formula & symmetry & case & functional & remark & result \\
\hline
CdMnSn & #129 & - & TASK & not the ground state & average DOS within approximately ±0.4 eV of the Fermi level 0.437 states/eV per atom; max. atomic spin moment m$_{s}$ 4.170 μB \\
Hf$_{3}$V$_{3}$C$_{2}$N$_{4}$ & #156 & on the lattice of Ti3V3C2N4 & DFT-r2SCAN & - & average DOS within approximately ±0.4 eV of the Fermi level 0.399 states/eV per atom \\
Mo6As5P & P-62m & - & WC & - & average DOS within approximately ±0.4 eV of the Fermi level 0.465 states/eV per atom \\
Mn$_{4}$FeGa & #12 & - & DFT-PBEsol & doubtful & average DOS within approximately ±0.4 eV of the Fermi level 1.025 states/eV per atom; near-E$_{F}$ spin polarization -1.72 %; max. atomic spin moment m$_{s}$ 1.895 μB \\
Cu$_{2}$ZrTe$_{3}$ & #12 & at 6 GPa & r²SCAN-L & - & average DOS within approximately ±0.4 eV of the Fermi level 0.129 states/eV per atom \\
eta-AuSn$_{4}$ & #68 & - & r²SCAN+SOC & - & average DOS within approximately ±0.4 eV of the Fermi level 0.403 states/eV per atom \\
ordered ScZrSi$_{1.5}$Ge$_{0.5}$As$_{2}$ & #42 & - & DFT (LDA) & - & average DOS within approximately ±0.4 eV of the Fermi level 0.531 states/eV per atom \\
BaVNiSb2 & I-4m2 & - & DFT-PBEsol & - & average DOS within approximately ±0.4 eV of the Fermi level 0.678 states/eV per atom; near-E$_{F}$ spin polarization 37.12 %; max. atomic spin moment m$_{s}$ 1.352 μB \\